[DFT-PBE] cubic CuRu3 (Pm-3m), (1 1 1) surface plane, film thickness 8.6 Å (remark: doubtful: it includes the strain energy of another functional's geometry): specific surface energy = 1.75 J/m²